Calculated properties

DFT (PBEsol) gives orthorhombic ZrSbSe [Immm] a K0 of 88 GPa.
DFT (PBEsol) gives CsAgTeS3 [P21/c] a K0 of 18 GPa.